{"compound": "amorphous HfO2 with 6.7×10¹⁴ OH/cm²", "system": "reaction O-H* + Hf(NMe2)4 → O-Hf(NMe2)3* + HNMe2 (Hf(NMe2)4 = tetrakis(dimethylamido)hafnium) at a full inhibitor layer of benzotriazole (bound by benzotriazole + OH* → C6H4N3* + H2O; 4.2 per nm²), less one molecule per cell,, 1.19 nm² supercell", "method": "r2SCAN+rVV10", "remark": "a surface atom is drawn up, over an unknown barrier; an unconfirmed saddle; one patch of a glass that a learned potential made", "reacting H-N distance at the transition state [Å]": 1.46, "reacting Hf-O distance at the transition state [Å]": 2.32, "reacting O-H distance at the transition state [Å]": 1.11, "reacting Hf-N distance at the transition state [Å]": 2.25}
{"compound": "amorphous MoO3 with 4.1 OH per nm² (a model of molybdenum's native oxide)", "system": "reaction Ru(tmm)(CO)3 → Ru(tmm)(CO)2* + CO (Ru(tmm)(CO)3 = tricarbonyl(trimethylenemethane)ruthenium) at a full inhibitor layer of aniline (bound by aniline + OH* → C6H6N* + H2O; 2.7 per nm²), 1.46 nm² cell", "method": "HSE06-D3(BJ)//r2SCAN+rVV10", "remark": "not checked against measurements; a structure isn't fully relaxed; one patch of a glass that a learned potential made", "reaction energy (from the separated reactants to the separated products) [eV]": 0.76}
{"compound": "clean W(110)", "system": "HfCl4 adsorbed on a full inhibitor layer of FC6H4NH2 (bound by FC6H4NH2 → C6H5NF* + ½ H2; 2.7 per nm²), less one molecule per cell,, 1.48 nm² supercell", "method": "transition-state theory on rev-vdW-DF2//r2SCAN+rVV10", "remark": "not checked against measurements; with estimated vibrations", "Arrhenius activation energy of molecular desorption (250 °C) [eV]": 1.57, "log10 of the rate constant of molecular desorption in s⁻¹ (150 °C)": -0.4, "log10 of the rate constant of molecular desorption in s⁻¹ (250 °C)": 3.2, "log10 of the rate constant of molecular desorption in s⁻¹ (350 °C)": 5.6}
{"compound": "clean TiN(100) surface", "system": "reaction Mn(iPr-amd)2 → Mn(iPr-amd)* + iPr-amd* (Mn(iPr-amd)2 = bis(N,N'-diisopropylacetamidinato)manganese) at a full inhibitor layer of aniline (bound by aniline → C6H6N* + ½ H2; 4.5 per nm²), in-plane cell area 1.78 nm², pressure of the gas 10 Pa", "method": "transition-state theory on rev-vdW-DF2//r2SCAN+rVV10", "remark": "not checked against measurements; a structure isn't fully relaxed; a surface atom is drawn up, over an unknown barrier; from a constrained structure, not a true saddle; the final products' energy is unknown; with estimated vibrations", "log10 of the net rate per site in s⁻¹, ignoring competing reactions (150 °C)": -89.9, "log10 of the net rate per site in s⁻¹, ignoring competing reactions (250 °C)": -73.6, "log10 of the net rate per site in s⁻¹, ignoring competing reactions (350 °C)": -62.6}
{"compound": "clean Mo(110)", "system": "reaction Mo(CO)6 → Mo(CO)5* + CO* at a full inhibitor layer of pyridine (bound by pyridine → C5H4N* + ½ H2; 4.6 per nm²), less one molecule per cell,, in-plane cell area 1.54 nm², pressure of the gas 10 Pa", "method": "transition-state theory on r2SCAN+rVV10", "remark": "not checked against measurements; from a constrained structure, not a true saddle; the rate leaves out the wait in a deeper state, so may be far too fast; the top may be a constrained point on the way into the layer; with estimated vibrations", "log10 of the net rate per site in s⁻¹, ignoring competing reactions (250 °C)": 2.9, "log10 of the net rate per site in s⁻¹, ignoring competing reactions (350 °C)": 1.9}
{"compound": "amorphous Al2O3 with 7.2×10¹⁴ OH/cm²", "system": "reaction C8H11O2Si* + H* → C6H6 + C2H6O2Si* at a full inhibitor layer of trimethoxy(phenyl)silane (bound by SiPh(OMe)3 + H* → SiC8H11O2* + CH4O; 1.8 per nm²), 1.11 nm² supercell", "method": "rev-vdW-DF2//r2SCAN+rVV10", "remark": "r2SCAN+rVV10 missed its lab check on layers' densities and losses; one patch of a glass that a learned potential made; the slab has a lower form", "activation barrier [eV]": 1.40, "reaction energy (to the separated products) [eV]": 1.33}
{"compound": "amorphous TiO2 with 4.1 OH per nm², carrying the product of O-H* + Ru(C6H6)(chd) → O-Ru(C6H6)(chd·H)*", "system": "reaction Ru(C6H6)(chd·H)* + H2 → RuH(C6H6)(chd·H)* + H* (with that H on an atom that held the fragment), 1.46 nm² cell, gas at 10 Pa", "method": "transition-state theory on optB88-vdW//r2SCAN+rVV10", "remark": "not checked against measurements; a by-product's leaving isn't counted; a lower path may exist; a product has no bond to the surface, and might desorb; one patch of a glass that a learned potential made; other bonds change too; the product can fall back, so it assumes a further step that takes 1 s; with estimated vibrations", "log10 of the net rate per site in s⁻¹, ignoring competing reactions (150 °C)": -10.4, "log10 of the net rate per site in s⁻¹, ignoring competing reactions (250 °C)": -10.1, "log10 of the net rate per site in s⁻¹, ignoring competing reactions (350 °C)": -9.9, "log10 of the net rate per site in s⁻¹, ignoring competing reactions (450 °C)": -9.8}
{"compound": "clean Ru(0001)", "system": "reaction HfCl4 → HfCl3* + Cl* at a full inhibitor layer of (dimethylamino)dimethyl(octyl)silane (bound by SiMe2(nOct)(NMe2) → SiC12H28N* + ½ H2; 1.9 per nm²), less one molecule per cell,, 1.57 nm² supercell", "method": "r2SCAN+rVV10", "remark": "not checked against measurements; the inhibitors move aside, over an unknown barrier; the reference layer relaxed to a lower form", "reaction energy (from the separated reactants to the adsorbed products) [eV]": -2.83}